Calculated properties

[DFT (LDA)] Zn4STe3 in Pmm2, #25 (remark: doubtful: it includes the strain energy of another functional's geometry): enthalpy of formation = -0.5 eV/atom
[DFT-PBEsol] Bi2S3, sheet, -1% biaxial strain in its plane: strain energy = 1.064 meV/atom, average in-plane stress (tensile positive) = -0.493 N/m